Computed values

Janus SnSSe | PBE+D3(BJ) | shear modulus (Hill average): 21.26 GPa | Young's modulus (Hill average): 53.12 GPa | elastic constant C11: 113.2 GPa | elastic constant C12: 30.75 GPa | elastic constant C13: 15.59 GPa
L12 TaIr3, +2.25% (001) biaxial strain | CHGNet 0.3.0 (machine-learned potential) | lowest optical phonon at the zone centre (negative if imaginary): 37.84 cm⁻¹